Simulation summary

Task: estimate the DFT-r2SCAN result for K₁₇Pb₂ (P4/mmm).
Answer: volumetric mass density 1.34 g/cc and cohesive energy 1.09 eV/atom

Q: What does r²SCAN+U give for CuMn2F6 (Cmc21)?
A: The volumetric mass density is 4.62 g/cc and the energy above the convex hull of competing phases is 39 meV atom⁻¹.

Q: What does DFT-r2SCAN give for TaMoC (Pna2₁) (spin-unpolarized)?
A: The volumetric mass density is 12.25 g/cc, the cohesive energy is 7.48 eV/atom and the D(E_F) is 0.46 per eV per atom.

Task: estimate the r²SCAN+U result for BeVO₂ (P3m1).
Answer: volumetric mass density 4.39 g/cc and energy above the convex hull of competing phases 230 meV atom⁻¹

Experiment gives MnWO4 (huebnerite, P2/c) a density of 7.1 g/cm³.
Q: What does r²SCAN+U give for manganese tungstate (F4̄3m)?
A: The volumetric mass density is 3.01 g/cc and the energy above the convex hull of competing phases is 126 meV atom⁻¹.

Task: estimate the r²SCAN+D4 result for antimony pentafluoride (P1̄).
Answer: volumetric mass density 4.28 g/cc

Task: estimate the r²SCAN+U result for Fe₃VO₆ (P1).
Answer: volumetric mass density 4.70 g/cc and energy above the convex hull of competing phases 48 meV atom⁻¹

Task: estimate the DFT-r2SCAN result for HfAuAl (P63mc) (no spin).
Answer: volumetric mass density 12.13 g/cc, cohesive energy 5.08 eV/atom and D(E_F) 0.22 per eV per atom

Experiment gives TlF3 (Pnma) a density of 8.65 g/cm³ (298 K).
Q: What does DFT-r2SCAN give for thallium(III) fluoride (I4/mcm)?
A: The volumetric mass density is 5.81 g/cc and the cohesive energy is 3.13 eV/atom.

Q: What does DFT-PBE give for RbHoO₂ (R3̄m)?
A: The volumetric mass density is 6.79 g/cc and the energy above the convex hull of competing phases is -76 meV atom⁻¹.

In the lab, Co2Si (α (orthorhombic), Pnma) shows a density of 7.42 g/cm³.
Q: What does DFT-PBE give for dicobalt silicide (Fm3̄m)?
A: The volumetric mass density is 6.61 g/cc, the energy above the convex hull of competing phases is 248 meV atom⁻¹, the cohesive energy is 5.06 eV/atom and the D(E_F) is 1.50 per eV per atom.

Q: What does DFT-PBE give for RbCrO₂ (R3̄m)?
A: The volumetric mass density is 5.31 g/cc, the energy above the convex hull of competing phases is 153 meV atom⁻¹ and the cohesive energy is 4.42 eV/atom.

Q: What does DFT-r2SCAN give for K₃Mg₂F₇ (I4/mmm)?
A: The volumetric mass density is 2.99 g/cc, the energy above the convex hull of competing phases is 0 meV atom⁻¹ and the cohesive energy is 4.48 eV/atom.

Task: estimate the DFT-r2SCAN result for SmRu2Si2 (I4/mmm).
Answer: volumetric mass density 8.01 g/cc, energy above the convex hull of competing phases -174 meV atom⁻¹ and D(E_F) 0.42 per eV per atom

Task: estimate the r²SCAN+U result for K₂V₅O₁₀ (C2/m).
Answer: volumetric mass density 4.10 g/cc and energy above the convex hull of competing phases 23 meV atom⁻¹

Task: estimate the DFT-r2SCAN result for Sc2Pt3Ge (P63/mmc).
Answer: volumetric mass density 12.23 g/cc, energy above the convex hull of competing phases 102 meV atom⁻¹, cohesive energy 5.91 eV/atom and D(E_F) 0.37 per eV per atom

Task: estimate the DFT-r2SCAN result for YPt2In (R-3m) (no spin).
Answer: volumetric mass density 12.30 g/cc, cohesive energy 5.47 eV/atom and D(E_F) 0.44 per eV per atom

Task: estimate the r²SCAN+U result for Li2Co2GeO5 (Cc).
Answer: volumetric mass density 4.24 g/cc and energy above the convex hull of competing phases 44 meV atom⁻¹

Q: What does DFT-PBE give for Co₄AlSi₃ (R3)?
A: The volumetric mass density is 6.44 g/cc, the energy above the convex hull of competing phases is 18 meV atom⁻¹, the cohesive energy is 5.23 eV/atom and the D(E_F) is 0.63 per eV per atom.

Task: estimate the r²SCAN+rVV10 result for MgZr (P6₃/mmc).
Answer: volumetric mass density 4.29 g/cc, cohesive energy 3.81 eV/atom and D(E_F) 0.514 per eV per atom

Experimentally, Mn2GeO4 (Pbam) has a density of 5.69 g/cm³ (high-pressure form, orthorhombic, X-ray density, X-ray diffraction).
Task: estimate the r²SCAN+U result for Sr2PbO4-type manganese orthogermanate.
Answer: volumetric mass density 5.66 g/cc and energy above the convex hull of competing phases 17 meV atom⁻¹

Q: What does DFT-r2SCAN give for Li2SrNb2O7 (I4/mmm)?
A: The volumetric mass density is 4.70 g/cc, the energy above the convex hull of competing phases is 11 meV atom⁻¹ and the cohesive energy is 6.06 eV/atom.

Q: What does DFT-r2SCAN give for MoAl5B3C (P3m1)?
A: The volumetric mass density is 3.57 g/cc, the energy above the convex hull of competing phases is 189 meV atom⁻¹, the cohesive energy is 5.04 eV/atom and the D(E_F) is 0.25 per eV per atom.

Task: estimate the r²SCAN+rVV10 result for K2GdInSe4 (I-42m).
Answer: volumetric mass density 4.89 g/cc, energy above the convex hull of competing phases 119 meV atom⁻¹ and cohesive energy 3.90 eV/atom

Q: What does r²SCAN+U give for NaCo2TeO6 (Fdd2)?
A: The volumetric mass density is 5.34 g/cc and the energy above the convex hull of competing phases is 71 meV atom⁻¹.

Q: What does DFT-r2SCAN give for Ba₂ZnBi₂ (Pmmn)?
A: The volumetric mass density is 6.55 g/cc, the cohesive energy is 2.94 eV/atom and the D(E_F) is 0.03 per eV per atom.

Task: estimate the r²SCAN+U result for CrThI₄Br₂ (C2/c).
Answer: volumetric mass density 4.74 g/cc and energy above the convex hull of competing phases 28 meV atom⁻¹

Task: estimate the r²SCAN+D3 result for RbSbAsF₇ (P2₁).
Answer: volumetric mass density 3.87 g/cc

Q: What does DFT-r2SCAN give for Ce₂Ir₂In (P4/mbm)?
A: The volumetric mass density is 11.89 g/cc, the energy above the convex hull of competing phases is 4 meV atom⁻¹, the cohesive energy is 5.72 eV/atom and the D(E_F) is 1.18 per eV per atom.

Q: What does DFT-r2SCAN give for ordered Ba₀.₅Ca₁.₅Cu (Pm)?
A: The volumetric mass density is 3.14 g/cc, the energy above the convex hull of competing phases is 33 meV atom⁻¹, the cohesive energy is 2.72 eV/atom and the D(E_F) is 0.85 per eV per atom.

Q: What does DFT-r2SCAN give for CePt₂Si₂ (P4/nmm)?
A: The volumetric mass density is 10.92 g/cc, the energy above the convex hull of competing phases is -92 meV atom⁻¹, the cohesive energy is 6.11 eV/atom and the D(E_F) is 0.59 per eV per atom.

Task: estimate the DFT-r2SCAN result for Cd2SnO4 (Pbam).
Answer: volumetric mass density 7.62 g/cc, energy above the convex hull of competing phases -16 meV atom⁻¹ and cohesive energy 3.94 eV/atom